DFT results

We ran r2SCAN+rVV10 on the reaction Ta(NtBu)(NMe2)3 → Ta(NMe2)3* + NtBu* (Ta(NtBu)(NMe2)3 = (tert-butylimido)tris(dimethylamido)tantalum) on clean Mo(110) (supercell area of 1.12 nm²) (remark: this method missed its lab check on barriers; crowded by its periodic images) and found that its activation barrier (from the adsorbed state) is 0.81 eV and its transition-state energy (relative to the separated reactants) is -3.31 eV.

We ran RPBE//r2SCAN+rVV10 on the reaction O-H* + O-ZnMe* → (O)2Zn* + CH4 (later ligand exchange; following O-H* + ZnMe2 → O-ZnMe* + CH4; the grafted Zn is bonded to one O of the surface) on amorphous SiO$_{2}$ with 4.1 OH groups per square nanometer (surface supercell of 1.45 nm²) (remark: r2SCAN+rVV10 missed its lab check on barriers; may be largely strain; one patch of a glass that a learned potential made) and found that its activation barrier is 1.39 eV and its reverse barrier (from the adsorbed products) is 1.38 eV.